BAlN₂ (P-4m2) by PBEsol → calculated Eg 2.94 eV
ordered Na₀.₅Li₀.₅Br (P4/mmm) by PBEsol → calculated Eg 4.36 eV